With PET-MAD, anharmonic (SCPH), on a structure that the potential relaxed and DFT didn't, we obtain for rock salt CdSe (temperature: 300) a lowest static mode wavenumber in the superlattice at 300 K from SCPH using a machine-learned force field of 31 cm⁻¹, a SCPH static frequency of the lowest cell-doubling phonon at 300 K with an MLIP of 31 cm⁻¹, a degree of anharmonicity at 300 K with zero-point vibrations included (SCPH, ML potential) of 0.42, a vibrational free energy F_vib at T = 300 K (SCPH, ML potential) of -63.1 meV per atom, a minimum T with no imaginary phonon modes (SCPH + MLIP) of 0.0 K and an anharmonicity score at 300 K for classical nuclei from SCPH with an ML potential of 0.42.